First-principles data

clean surface of amorphous HfO2, reaction Hf(acnac)* + Hacnac(g) → Hf(acnac)2* + H* (on O) (acnac = 4-iminopent-2-en-2-olate) at a top Hf atom (originally bonded to 5 O), in-plane supercell area: 1.19 nm2 | rev-vdW-DF2//r2SCAN+rVV10 (remark: not checked against measurements; a state may be metastable; one patch of a glass that a learned potential made) | reaction energy of the ligand's uptake -0.52 eV
(111) CdF2 surface, reaction Cd* + F* + HCl(g) → CdCl* + HF(g) at a top Cd atom (originally bonded to 7 F), in-plane supercell area: 1.50 nm2 | ωB97M-V//r2SCAN+rVV10 (remark: not checked against measurements) | reaction energy of the ligand's uptake -0.76 eV
amorphous AlF3, reaction AlCl2* + F* + HCl(g) → AlCl3* + HF(g) at a top Al atom (originally bonded to 5 F), in-plane supercell area: 1.39 nm2 | HSE06-D3(BJ)//r2SCAN+rVV10 (remark: not checked against measurements; a state may be metastable; one site of one small amorphous model) | reaction energy of the ligand's uptake 0.74 eV
amorphous HfF4, reaction Hf* + F* + C2H6(g) → Hf(C2H5)* + HF(g) at a top Hf atom (originally bonded to 6 F), in-plane supercell area: 1.39 nm2 | HSE06-D3(BJ)//r2SCAN+rVV10 (remark: not checked against measurements; one site of one small amorphous model) | reaction energy of the ligand's uptake 2.18 eV
fluorinated α-Al2O3(0001), with 15.3 F per nm², reaction Al(HCOO)* + F* + HCOOH(g) → Al(HCOO)2* + HF(g) at a top Al atom (originally bonded to 3 O and 3 F), 1.37 nm² cell | ωB97M-V//r2SCAN+rVV10 (remark: not checked against measurements) | reaction energy of the ligand's uptake 0.60 eV
bare (100) facet of CaO, reaction Ca(acac)* + Hacac(g) → Ca(acac)2* + H* (on O) at a top Ca atom (originally bonded to 5 O), in-plane supercell area: 1.37 nm2 | r2SCAN+rVV10 (remark: not checked against measurements) | reaction energy of the ligand's uptake -2.17 eV
adsorbate-free m-ZrO2(-111), reaction Zr* + CH3OH(g) → Zr(OCH3)* + H* (on O) at a top Zr atom (originally bonded to 6 O), in-plane supercell area: 1.33 nm2 | HSE06-D3(BJ)//r2SCAN+rVV10 (remark: not checked against measurements) | reaction energy of the ligand's uptake -1.63 eV
HfF4(100), reaction Hf(CH3)2* + F* + CH4(g) → Hf(CH3)3* + HF(g) at a top Hf atom (originally bonded to 6 F), 1.52 nm² cell | HSE06-D3(BJ)//r2SCAN+rVV10 (remark: not checked against measurements) | reaction energy of the ligand's uptake 2.98 eV
ScF3(100) at its fivefold site, reaction Sc(CO)* + CO(g) → Sc(CO)2* at a top Sc atom (originally bonded to 5 F), in-plane supercell area: 1.62 nm2 | HSE06-D3(BJ)//r2SCAN+rVV10 (remark: not checked against measurements; a state may be metastable) | reaction energy of the ligand's uptake 0.63 eV
GaF3(01-12) at its fivefold site, reaction Ga* + NH3(g) → Ga(NH3)* at a top Ga atom (originally bonded to 5 F), 2.01 nm² cell | r2SCAN+rVV10 (remark: not checked against measurements) | reaction energy of the ligand's uptake -2.54 eV
β-ZrF4(-111), reaction Zr* + PMe3(g) → Zr(PMe3)* at a top Zr atom (originally bonded to 6 F), 1.80 nm² cell | r2SCAN+rVV10 (remark: not checked against measurements; a state may be metastable) | reaction energy of the ligand's uptake -1.25 eV
adsorbate-free m-HfO2(-111), reaction Hf(OCH3)2* + CH3OH(g) → Hf(OCH3)3* + H* (on O) at a top Hf atom (originally bonded to 6 O), in-plane supercell area: 1.31 nm2 | ωB97M-V//r2SCAN+rVV10 (remark: not checked against measurements; a state may be metastable) | reaction energy of the ligand's uptake -1.13 eV